Simulation summary

DFT (r2SCAN) gives NiAl14 [P42/mnm] an Im ε_inter at ħω = 3 eV of 10 and an Im ε_inter at ħω = 5 eV of 2.5.

DFT (r2SCAN) predicts that scandium monoselenide [P-6m2] has a partial DOS of Sc 3d states at EF per eV and Sc atom of 0.49 and a partial DOS of Se 4p states at EF per eV and Se atom of 0.019.

r2SCAN+U predicts that ScAlV2O6 [P1] has a VB effective density of states at 300 K of 5.6e+20 per cm³, a separation of the two highest valence bands in the VBM spin channel of 0.07 eV and an absolute energy difference between the majority- and minority-spin VBMs of 2.41 eV.

r2SCAN + SOC gives cordierite (Mg2Al4Si5O18) a VB spin splitting of 0.00 meV, an α (VB spin splitting) of 0.00 eV Å, a CB spin splitting of 0.00 meV and a spin-splitting strength α in the conduction band of 0.00 eV Å.